Calculated properties

| Formula | Space group | Functional | Result |
|---|---|---|---|
| Ti2WO7 | P21, No. 4 | r2SCAN+rVV10 | density 5.31 g/cm³; energy above competing phases 18 meV/atom; cohesive energy 6.76 eV/atom |
| Y2TiO5(O2) | P-1, No. 2 | r2SCAN+rVV10 | density 4.09 g/cm³; energy above competing phases 78 meV/atom; cohesive energy 6.32 eV/atom |
| CuAlSn2 | P21, No. 4 | r2SCAN | density 5.65 g/cm³; energy above competing phases 55 meV/atom; cohesive energy 3.57 eV/atom; states at Fermi level 0.12 per eV per atom |
| AlO(NO3) | I-4, No. 82 | r2SCAN+rVV10 | density 2.65 g/cm³; energy above competing phases 33 meV/atom; cohesive energy 4.82 eV/atom |
| Lu3O4 | P-1, No. 2 | r2SCAN | density 9.43 g/cm³; energy above competing phases 47 meV/atom; cohesive energy 7.11 eV/atom; states at Fermi level 0.06 per eV per atom |
| Cu2CoSiTe4 | I-42m | r2SCAN | density 5.81 g/cm³; energy above competing phases 72 meV/atom; cohesive energy 3.38 eV/atom |
| Mg2Hf3Ta2N8H2 | R-3m, No. 166 | r2SCAN | density 9.86 g/cm³; cohesive energy 6.19 eV/atom |
| Cr6Co3NiSi2C2 | Ima2, No. 46 | r2SCAN | density 7.06 g/cm³; energy above competing phases 15 meV/atom; cohesive energy 4.78 eV/atom; states at Fermi level 0.34 per eV per atom |
| Th3SbAs3 | P213, No. 198 | r2SCAN+rVV10 | density 9.42 g/cm³; energy above competing phases 41 meV/atom; cohesive energy 5.81 eV/atom |
| Fe3GaRh2O9 | R-3c, No. 167 | r2SCAN+U | density 6.07 g/cm³; energy above competing phases 64 meV/atom |
| Zr3Ti2Fe2Pd4Sn5 | P42/nmc, No. 137 | PBEsol | density 8.29 g/cm³; energy above competing phases 43 meV/atom; states at Fermi level 0.21 per eV per atom |
| LuGaO | P-3, No. 147 | r2SCAN | density 9.16 g/cm³; energy above competing phases 72 meV/atom; cohesive energy 5.63 eV/atom; states at Fermi level 0.11 per eV per atom |
| Al2Ge2O7 | P1, No. 1 | PBEsol | density 4.73 g/cm³; energy above competing phases 58 meV/atom |
| Cu2Cd3O5 | C2/c | r2SCAN+U | density 7.56 g/cm³; energy above competing phases 32 meV/atom |
| Sr3O(O2)3 | P63/mcm, No. 193 | r2SCAN | density 4.07 g/cm³; energy above competing phases 129 meV/atom; cohesive energy 4.29 eV/atom; states at Fermi level 0.30 per eV per atom |
| BaSrGa2Se5 | Pbca, No. 61 | r2SCAN | density 4.99 g/cm³; energy above competing phases 25 meV/atom; cohesive energy 3.96 eV/atom |